Calculations on an As substitutional on S (next to 3 Mo) in ZrMoS4 [P-6m2] (1/16 substitution) with PET-OMat-S (machine-learned potential) (remark: doubtful: it includes the strain energy of another functional's geometry) yield a substitutional energy of 1.50 eV.